DFT results

InS [P63/mmc] by AK13 → directionally averaged hole effective mass (harmonic mean) 0.590 m_e